First-principles data

Q: What does PBEsol give for K4Na4O2ICl3 [Amm2] (remark: doubtful: it relaxed to a cell whose proportions differ from the given one's by over 8%)?
A: The hole mass (harmonic mean over directions) is 1.497 m_e and the energy of mixing from K2Na2OI2 and K2Na2OCl2 in the I4/mmm structure is 9.659 meV/atom.

Task: estimate the PBE result for Ta4Nb4C5P3 [Cm].
Answer: mean distance from P to its 6 nearest neighbours 2.454 Å and mean distance from C to its 6 nearest neighbours 2.362 Å

Task: estimate the PBEsol result for In3PAsSb [Imm2] (remark: without LO-TO splitting).
Answer: highest zone-center phonon frequency 284 cm⁻¹

Task: estimate the PBE result for Zn replacing Ni (Zn_Ni) in PtNiGe [I-4m2] (x_Zn = 12.5%).
Answer: lattice constant a 3.826 Å, lattice constant c 6.448 Å, mean distance from the doped site to its 8 nearest neighbours 2.632 Å and change in volume per atom 1.619 %

Task: estimate the MACE-MPA-0 (machine-learned potential) result for ordered Ta2.5Nb0.5Sb [P-4m2].
Answer: transverse speed of sound in a polycrystal 2.403 km/s and elastic Debye temperature 304.1 K

Task: estimate the rev-vdW-DF2 result for a nanosheet of B2CTe [P3m1] (2-layer) (remark: doubtful).
Answer: cleavage energy 0.56 J/m²

Q: What does PBEsol give for a thin film exposing the (101) face of LiMgN (thickness ~12 Å, K replacing the outermost Li atoms)?
A: The mean distance to the nearest neighbour is 2.140 Å, the height between the outermost atoms is 12.04 Å and the distance from a replaced site to the nearest atom of the rest of the film is 2.694 Å.

Q: What does PET-MAD-S 1.6 (machine-learned potential) give for cubic TaC?
A: The shear modulus (Hill average) is 141.7 GPa, the Young's modulus (Hill average) is 358.8 GPa, the elastic constant C11 is 619.2 GPa, the elastic constant C12 is 73.54 GPa and the elastic constant C44 is 88.43 GPa.
Measurements on it find a shear modulus of 221 GPa, a Young's modulus of 560 GPa, a C11 of 595 GPa (B1, single crystal, ultrasonics), a C12 of 150 GPa (B1, single crystal, neutron data) and a C44 of 190 GPa (B1, single crystal, neutron data).

Q: What does RPBE give for Pt4Ni3PdSi8 [Pm]?
A: The volume is 14.5 Å³ per atom.

Q: What does PBE give for Sr6N2BiSb [Fm-3m]?
A: The bulk modulus is 45 GPa.

Task: estimate the LDA result for a nanosheet of orthorhombic GeSe (3-layer).
Answer: mean electron effective mass 0.17 electron masses

Q: What does PET-OMat-S (machine-learned potential) give for a neutral missing La atom (v_La) (8-fold site) in La2Sb [I4/mmm] (supercell size: 30 atoms, chemical potential limit: Sb-rich)?
A: The formation energy is -0.98 eV.

Task: estimate the PBEsol result for rhombohedral BiAlO3 (11-20) (8.0 Å thick film).
Answer: surface energy 1.31 J/m²

Q: What does PW91 give for IrCoSi2 (001) [P2_1] (13.7 Å thick film)?
A: The work function is 4.65 eV.

Task: estimate the LDA result for Zn2GeS4 [I-42m].
Answer: lattice constant a 5.292 Å, lattice constant c 9.892 Å, density 3.977 g/cm³, mean distance to the nearest neighbour 2.240 Å and shortest distance between two atoms 2.218 Å

Q: What does LDA give for TaSnS2Se2 [Pm]?
A: The density of states within about 0.4 eV of the Fermi level is 0.321 states/eV per atom.